We ran PBE0@PBE on a sheet of WMoTe4 and found that its electron affinity is 3.07 eV.